Relaxed structures from a DFT study of a C dangling bond (backed by three Si) near the interface of Al2O3 on 4H-SiC(0001)

They can include metastable forms and reference structures, such as a clean host or a free molecule. Learned potentials proposed many of the starting structures, and made any amorphous part.

A reaction's end (Al50C75H4O81Si75, charge +1, net moment 1 μB), relaxed in HSE06:
285
Lattice="11.0974 0 0 -0.4268 11.0892 0 0.2194 0.2714 24.2736" pbc="T T T"
C 7.274 3.722 0.21
C 4.216 4.439 0.211
C 6.449 6.641 0.241
C 0.399 8.202 0.214
C 5.562 9.615 0.194
C 0.02 0.096 0.31
C 8.15 0.79 0.321
C 10.288 3.075 0.261
C 3.402 7.523 0.277
C 8.642 8.897 0.28
C 2.546 10.474 0.276
C 2.142 2.335 0.445
C 1.254 5.232 0.39
C 9.424 5.965 0.438
C 5.13 1.513 0.461
Si 6.427 0.243 0.839
Si 4.698 6.192 0.79
Si 6.863 8.387 0.82
Si 8.577 2.546 0.871
Si 5.56 3.273 0.851
Si 7.697 5.436 0.915
Si 1.673 7.014 0.873
Si 3.887 9.21 0.916
Si 0.837 9.891 0.895
Si 8.994 10.644 0.928
Si 3.428 1.063 1.008
Si 0.402 1.833 0.956
Si 9.881 7.685 1.007
Si 2.584 4.052 1.065
Si 10.671 4.737 1.079
C 4.704 6.226 2.722
C 6.877 8.431 2.732
C 6.432 0.291 2.758
C 0.448 1.799 2.83
C 8.567 2.527 2.773
C 5.568 3.27 2.768
C 7.702 5.462 2.8
C 1.725 6.967 2.781
C 3.86 9.207 2.788
C 0.881 9.921 2.787
C 9.001 10.655 2.802
C 3.43 1.053 2.856
C 2.582 4.025 2.893
C 10.689 4.739 2.907
C 9.855 7.698 2.859
Si 1.717 0.55 3.449
Si 9.834 1.298 3.439
Si 6.855 2.028 3.392
Si 5.988 4.998 3.406
Si 3.018 5.763 3.441
Si 8.133 7.197 3.424
Si 5.155 7.947 3.376
Si 2.159 8.69 3.424
Si 10.277 9.428 3.449
Si 7.286 10.152 3.404
Si 4.307 10.908 3.439
Si 3.881 2.785 3.46
Si 0.875 3.509 3.499
Si 8.968 4.239 3.466
Si 0.037 6.476 3.479
C 1.734 0.551 5.33
C 9.843 1.299 5.325
C 6.857 2.029 5.293
C 3.88 2.776 5.336
C 8.985 4.247 5.342
C 5.998 4.997 5.3
C 3.023 5.744 5.327
C 8.137 7.208 5.312
C 5.154 7.948 5.282
C 2.167 8.686 5.315
C 10.28 9.434 5.327
C 7.287 10.159 5.297
C 4.302 10.905 5.318
C 0.887 3.508 5.363
C 0.039 6.471 5.351
Si 6.437 0.303 5.931
Si 3.447 1.046 5.945
Si 8.556 2.522 5.949
Si 5.591 3.271 5.936
Si 7.706 5.487 5.942
Si 4.731 6.231 5.939
Si 9.847 7.706 5.945
Si 6.857 8.438 5.933
Si 3.878 9.177 5.937
Si 8.991 10.66 5.94
Si 0.457 1.781 5.961
Si 2.6 4.013 5.956
Si 10.699 4.743 5.967
Si 1.745 6.965 5.961
Si 0.891 9.914 5.952
C 6.434 0.299 7.812
C 3.454 1.048 7.822
C 0.469 1.779 7.837
C 8.559 2.522 7.832
C 5.601 3.274 7.819
C 2.606 4.007 7.836
C 10.705 4.74 7.842
C 7.722 5.492 7.818
C 4.738 6.229 7.824
C 1.748 6.955 7.841
C 9.853 7.71 7.819
C 6.858 8.44 7.818
C 3.878 9.179 7.828
C 0.899 9.907 7.83
C 8.994 10.661 7.819
Si 5.167 1.544 8.435
Si 10.272 3.006 8.449
Si 4.318 4.501 8.449
Si 8.565 8.935 8.449
Si 10.713 11.135 8.446
Si 8.129 0.792 8.451
Si 2.183 2.28 8.459
Si 7.302 3.784 8.467
Si 1.32 5.229 8.471
Si 9.427 5.991 8.455
Si 6.448 6.714 8.467
Si 3.455 7.454 8.463
Si 0.464 8.182 8.463
Si 5.586 9.666 8.47
Si 2.602 10.418 8.463
C 8.112 0.785 10.344
C 5.173 1.557 10.304
C 10.265 2.99 10.326
C 4.325 4.494 10.339
C 9.45 6.007 10.322
C 8.565 8.942 10.323
C 10.722 11.121 10.323
C 2.194 2.284 10.366
C 7.319 3.805 10.377
C 1.323 5.209 10.372
C 6.458 6.709 10.351
C 3.45 7.448 10.356
C 0.48 8.171 10.356
C 5.579 9.659 10.374
C 2.607 10.431 10.364
Si 0.469 1.765 10.904
Si 8.549 2.508 10.899
Si 5.621 3.273 10.92
Si 2.624 4.007 10.947
Si 10.683 4.732 10.944
Si 4.756 6.224 10.949
Si 8.993 10.659 10.909
Si 6.399 0.299 10.983
Si 3.487 1.073 10.964
Si 7.781 5.549 11.04
Si 1.749 6.924 10.967
Si 9.853 7.728 10.958
Si 6.869 8.426 11.005
Si 3.87 9.169 10.957
Si 0.904 9.893 10.954
H 0.501 1.709 12.378
H 4.719 6.196 12.441
O 10.574 4.674 12.525
O 9.082 10.736 12.544
O 6.179 0.349 12.616
O 3.641 1.163 12.644
O 8.432 2.447 12.561
O 5.622 3.2 12.591
O 2.793 4.021 12.625
O 1.847 6.877 12.63
O 9.754 7.902 12.609
O 6.912 8.293 12.603
O 3.744 9.257 12.613
O 0.899 9.714 12.604
O 8 5.716 12.669
Al 4.044 2.92 13.547
Al 8.123 7.429 13.542
Al 4.249 10.836 13.47
Al 9.359 4.095 13.648
Al 9.571 1.042 13.744
Al 6.913 2.364 13.743
Al 2.051 8.491 13.651
Al 10.176 9.436 13.671
Al 2.581 5.437 13.903
O 10.336 2.615 14.108
O 10.475 11.114 14.423
O 7.971 1.036 14.606
O 5.163 1.974 14.639
O 7.748 3.772 14.582
O 8.727 8.894 14.607
O 2.747 10.146 14.603
O 3.949 4.406 14.714
O 2.917 7.097 14.709
O 0.506 8.769 14.745
Al 1.107 11.027 14.812
O 2.02 1.658 14.874
O 1.289 4.559 14.919
Al 0.722 2.813 15.005
O 9.78 5.21 15.049
O 7.64 6.822 15.237
O 5.151 10.509 15.157
Al 7.963 5.138 15.7
Al 6.703 11.192 15.779
Al 0.173 5.505 15.929
Al 3.836 9.628 16.071
Al 4.765 1.358 16.23
Al 8.176 8.36 16.193
Al 4.445 4.394 16.396
Al 2.873 7.167 16.463
O 10.973 2.42 16.59
O 1.01 6.898 16.588
Al 0.413 8.619 16.556
O 0.638 10.634 16.574
O 6.224 4.388 16.748
O 4.556 8.022 16.818
O 6.41 1.371 16.924
O 2.341 8.877 16.864
O 7.399 9.988 16.855
O 4.062 2.768 17.108
O 9.738 8.416 17.136
O 3.495 11.124 17.059
O 8.872 5.071 17.299
O 3.268 5.543 17.256
Al 0.285 0.929 17.416
O 0.352 4.739 17.59
Al 6.82 2.967 17.681
Al 10.041 3.614 17.678
O 7.301 7.465 17.732
Al 1.935 10.436 17.858
O 8.514 2.65 18.026
Al 5.626 7.789 18.206
O 1.831 1.098 18.332
Al 1.875 5.196 18.384
Al 8.639 6.457 18.35
O 9.714 11.243 18.393
Al 3.24 2.117 18.515
O 0.608 9.052 18.628
Al 7.217 10.196 18.625
Al 9.95 8.951 18.935
O 5.584 9.505 18.899
Al 9.287 1.484 19.182
O 10.631 2.71 19.175
O 2.363 3.564 19.168
O 6.066 3.523 19.348
O 9.848 7.168 19.416
O 2.692 10.045 19.379
O 7.597 0.675 19.522
O 4.571 1.246 19.519
O 5.351 6.481 19.518
O 8.289 9.25 19.605
O 1.697 6.447 19.679
Al 4.32 10.49 19.686
O 8.129 5.489 19.753
Al 1.814 8.417 19.831
Al 6.467 5.158 19.942
Al 0.99 2.869 20.084
Al 5.502 2.363 20.569
O 3.428 8.172 20.571
Al 9.419 6.228 20.926
O 9.589 1.185 21.04
O 1.417 1.386 21.032
O 10.222 9.699 21.046
Al 4.412 6.904 21.063
O 0.678 4.182 21.206
Al 7.896 0.799 21.277
Al 1.46 5.835 21.424
Al 8.54 9.113 21.434
Al 11.066 0.295 21.525
O 1.383 8.99 21.53
O 4.52 10.341 21.453
O 3.363 5.534 21.633
O 6.994 2.302 21.657
O 4.153 2.676 21.663
O 8.277 7.343 21.718
O 6.446 5.115 21.774
O 10.981 6.813 21.753
O 5.731 7.838 21.865
O 7.223 10.272 21.885
O 9.229 4.618 22.009
Al 3.02 9.354 22.03
Al 2.769 1.463 22.22
Al 7.629 3.897 22.51
Al -0.025 8.514 22.535
Al 5.708 9.543 22.517
Al 6.876 6.743 22.591
Al 3.73 4.141 22.711
Al 10.835 4.187 22.762
O 2.701 10.974 23.041
O 3.571 8.116 23.142
O 0.368 0.467 23.166
O 1.224 5.253 23.244
O 9.318 9.13 23.157
O 2.442 2.842 23.265
H 8.476 1.047 23.504
H 9.707 6.279 23.623
